Compound & Space group & Method & Elastic constant C11 [GPa] & Elastic constant C12 [GPa] & Elastic constant C13 [GPa] & Elastic constant C22 [GPa] & Elastic constant C23 [GPa] & Elastic constant C33 [GPa] \\
\hline
orthorhombic TaPtS5 & Cmcm & r2SCAN+rVV10 & 176 & 13.7 & 43.4 & 38.1 & 16.9 & 214 \\
monoclinic gadolinium hafnate (Gd2Hf2O7) & C2/m & r²SCAN & 271 & 103 & 101 & 125 & 80.9 & 158 \\
blödite-type Na2Cd(SO4)2·4H2O & - & r²SCAN & 55.9 & 27.1 & 26.0 & 51.3 & 20.4 & 69.7 \\
orthorhombic V3Co2Rh3 & Immm & r²SCAN & 291 & 183 & 149 & 264 & 161 & 246 \\